amorphous InGaZnO4 of low density (4.75 g/cm³) by DD-PBE0 (remark: a learned potential made the glass) -> ion-clamped dielectric constant 2.97
gaseous GeH(vinyl), name: hydrido(vinyl)germanium by ωB97X-D3(BJ) -> Hirshfeld charge on Ge 0.22 e, Hirshfeld charge of the lone H atom attached to the central Ge atom -0.11 e, Hirshfeld charge of the vinyl ligand -0.12 e
a-InGaZnO (In:Ga:Zn = 5:1:6), In atom (neighbours O at 2.14, 2.18, 2.20, 2.22 and 2.47 Å; H at 1.86 Å; nearest metal Zn at 2.96 Å; 1.86 Å from the defect) at interstitial H (charge -1; as H on metal; nearest metals In at 1.9 Å, Zn at 1.9 Å, Zn at 2.4 Å, In at 2.5 Å and Ga at 3.2 Å) by r2SCAN ΔSCF (remark: not checked against measurements; a learned potential made the glass; usually not the lowest form at this charge; without the cell's charged background, about 0.2 eV higher per unit of positive charge) -> In 3d binding energy relative to the average for indium in the defect-free film -0.13 eV
amorphous SiOC (9 at.% C, no H, modeled as Si$_{42}$C$_{10}$O$_{64}$), reaction Si-C + NH3 → Si-NH2 + H-C of one molecule with one Si-C bond, at one 1.94 Å bond picked for a low transition state, with the attacked Si bonded to 3 O and 1 C, and the leaving C to 4 Si at angles of 106°, 110° and 114° to the bond by PBE0-D3(BJ) on r2SCAN+rVV10 geometries (remark: the glass is a bond-switching model) -> calculated supercell bandgap at the Γ point prior to insertion of the molecule 7.16 eV, calculated Γ-point electronic gap of the cell in the initial state (molecule in place, not yet reacted) 7.25 eV, calculated electronic gap of the cell at k = 0 in the transition state (TS) 5.71 eV, calculated cell bandgap at the Γ point after the reaction 6.98 eV
HZO (HfZrO$_{4}$) in No. 7, C atom occupying an O lattice site, polar orthorhombic phase, Hf and Zr in alternate (001) planes, charge +3, spin 1/2, on the O site with 2 Hf and 2 Zr at a mean 2.19 Å, about C1 symmetry, nucleus: Hf with 7 O at 2.03 to 2.25 Å, 3.2 Å from the atom with the most spin by PBEsol on HSE06 geometries (remark: the isotropic part lacks core polarization) -> isotropic hyperfine coupling constant of ¹⁷⁷Hf 33.9 MHz, dipolar ¹⁷⁷Hf hyperfine coupling constant T (A∥ = a$_{iso}$ + 2T) 2.11 MHz
a-InGaZnO (In:Ga:Zn = 10:1:1), In atom (bonded to 5 O at 2.11 to 2.23 Å), defect-free, quenched sample 1 by r²SCAN (remark: such values missed their lab check, which had only other elements; a learned potential made the glass) -> ¹¹⁵In quadrupole coupling C_Q (eQV_zz/h) 180 MHz, quadrupole asymmetry parameter η 0.64
aqueous SiH(NH$_{2}$)$_{2}$-NHSiH$_{3}$ + H$_{3}$O⁺ reaction (acid hydrolysis of the Si–N bond, cluster model of hydrogen-rich nitride or polysilazane), 3 further explicit waters, etchant at 1 mol/L, an alternative to the lowest path found, associative path by PBE0-D3(BJ)/SMD//B3LYP-D4 (remark: this method missed its lab check; ωB97M-V's Si-N barriers are far below those from measured etch rates) -> ΔG‡ at 25 °C (maximum rise in G from the reactants or any prior minimum) 65.5 kJ/mol
SiI* + H* → HI* + Si* on an Co/Si-terminated CoSi(100) slab by r2SCAN+rVV10//rev-vdW-DF2 (remark: not checked against measurements; the slab's lower magnetic state isn't used) -> Δ$_{r}$E for separately adsorbed species 1.25 eV
dissociation of adsorbed SiFI$_{2}$ into SiFI* and I* on Si-terminated TaSi$_{2}$(10$\bar{1}$2) by harmonic transition-state theory on RPBE//rev-vdW-DF2 -> log10 of the forward rate coefficient in s⁻¹ at 200 °C 11.3, log10 of the forward rate coefficient in s⁻¹ at 300 °C 11.5, log10 of the forward rate coefficient in s⁻¹ at 400 °C 11.7
the reaction CCHC* → CHC* + C* on Si/Ti-terminated C54-TiSi2(131) (axes a < b < c) by optB88-vdW//rev-vdW-DF2 (remark: not checked against measurements; the surface itself rearranges) -> Δ$_{r}$E for separately adsorbed species 0.59 eV
aluminum nitride (AlN), Sb atom occupying a N lattice site, in its lowest form at each charge by r²SCAN (remark: not checked against measurements) -> minimum principal component of the elastic dipole tensor for q = 0 (positive = expansive) 29.8 eV, intermediate principal elastic dipole component, charge 0 (sign convention: positive = expansive) 33.3 eV, largest eigenvalue of the defect force-dipole tensor at charge 0 (positive when the defect expands the lattice) 33.3 eV
an O vacancy near the interface of amorphous SiO2 on amorphous InGaZnO4 (model 2), 4.4 Å into the amorphous InGaZnO4 from interface 2, at a site bonded to 1 Ga + 1 In + 1 Zn by r²SCAN (remark: one site in one model; a metastable level in HSE06; the glass itself may hold the carrier; a nearby site is lower; a lower state of another sort isn't counted; the same calculation in HSE06 missed its lab check) -> (+1/0) charge transition level above the a-InGaZnO$_{4}$ VBM 1.46 eV
cubic diamond (carbon), substitutional Sc impurity by DD-RSH-CAM (remark: this method missed its lab check on levels) -> no-phonon line energy for electron trapping by the defect in charge state 0 3.35 eV, relaxation energy for electron capture in charge state 0 0.34 eV, ⟨ħω⟩ (e⁻ capture, initial q = 0) 83 meV, classical barrier for nonradiative electron capture in the 0 charge state 6.58 eV, E$_{em}$ (radiative e⁻ capture, initial charge 0) 3.00 eV, 300 K emission peak width (FWHM) for capture of a CBM electron by the 0 charge state 0.41 eV
Sb substitution for Si at the (011) TB in MnP-type NiSi, one solute atom per 0.66 nm² by GGA-PBEsol (remark: not checked against measurements) -> Rice-Wang change in cleavage work per impurity atom (negative when embrittling), impurity at its minimum-energy site on either cleaved surface -2.05 eV
gaseous Sc(MeCp)2⁺, singlet, cation of: bis(methylcyclopentadienyl)scandium by ωB97X-D3(BJ) -> shortest central atom–ligand distance d(Sc–C) 2.375 Å, longest center-to-ligand Sc–C distance 2.417 Å, MeCp-Sc-MeCp angle 145 degrees
Y in place of Hf paired with a vacancy of O at the 180° domain wall on (110) in polar orthorhombic (Pca21) Hf0.5Zr0.5O2, with the tetragonal pattern reversed and the polar layers in register, cations ordered in planes that alternate along c, charge +1, defect at (0, 0, 0) and (0.25, -0.25, -0.25) of the non-polar parent's cell, 3-fold O site, one defect per 74 Å² of wall by r2SCAN on r2SCAN+rVV10 geometries (remark: not checked against measurements; the defect changes its form as the wall passes; a layer can be half reversed, so the wall's places are only nominal; the wall slides freely from some places; the wall is held partway through a step, so it depends on the defects' spacing; uncorrected for its images' field, which can attract the wall) -> binding energy of the defect to the domain wall, positive for attraction 0.707 eV
Ir$_{3}$La$_{7}$ in No. 186, r2SCAN structure by GGA-PBEsol -> average Fermi velocity 2.09 ×10⁵ m/s
amorphous In-Ga-Zn oxide (In:Ga:Zn = 2:1:1), O atom (bonded to 2 In and 1 Ga; 2.56 Å from the defect) at interstitial H (charge +1; as a hydroxyl; nearest metals In at 2.7 Å, In at 2.7 Å, In at 2.8 Å, In at 3.2 Å and Ga at 3.4 Å) by r²SCAN (remark: such values missed their lab check; a learned potential made the glass) -> oxygen-17 quadrupolar coupling C_Q 5.05 MHz, quadrupole asymmetry parameter η 0.37
Si-for-C substitution in the near-interface region of the SiO$_{2}$/4H-SiC(11$\bar{2}$0) stack, 0.3 Å into the 4H-SiC from interface 2, at a site bonded to 1 O + 3 Si by HISS (remark: one site in one model; the same calculation in HSE06 missed its lab check) -> (+1/0) charge transition level above the VBM of 4H-SiC 1.59 eV
isolated W_ad on Cu(100) (biaxial tension, ε = 3%) by r2SCAN+rVV10 (remark: the adatom is metastable, as it's lower once it enters or rearranges the surface; functionals disagree on its spin) -> nearest Cu neighbor distance at the minimum-energy binding site 2.48 Å, adsorption height at the most stable site, measured from the clean surface's topmost atom 1.59 Å, Bader charge in the most favourable adsorption site 0.26 e, absolute value of the Hirshfeld-projected spin moment on the adatom, most stable site 3.13 Bohr magnetons
a-InGaZnO (In:Ga:Zn = 3:1:1), In atom (bonded to 5 O at 2.07 to 2.15 Å), defect-free, quenched sample 4 by HSE06 on r2SCAN geometries (remark: such values missed their lab check, which had only other elements; a learned potential made the glass) -> ¹¹⁵In quadrupole coupling C_Q (eQV_zz/h) 202 MHz
electron-impact cracking of LuH$_{2}$ gas to LuH⁺ + H + 2e⁻ by r2SCAN-D4//ωB97X-D3(BJ) (remark: not checked against measurements) -> reaction threshold energy from thermochemistry at 0 K 9.09 eV
gas-phase reaction CH3CH2OH + cyclo[CH2SiH2CH2SiH2] → CH3CH2OSiH2CH2SiH2CH3, second reactant: a molecular model of a carbosilane ring of two Si; surface modeled: a low-k organosilicate by ωB97X-D3(BJ) -> Hirshfeld charge of the reaction-site Si atom in the product 0.39 e
cobalt (Co) in No. 225, unsupported nanowire of diameter 0.46 nm with its axis along [110], made, 4 atoms per repeat, 300 K, current along the wire by GGA-PBEsol (remark: not checked against measurements) -> G$_{ball}$ 4.38 G₀, ballistic conductance per unit cross-sectional area 2.00 ×10¹⁵ S/m², ballistic conductance per unit area relative to bulk 1.20, CRTA conductivity divided by the bulk value at identical τ 1.20, percentage of ballistic conductance carried by majority-spin electrons 34 %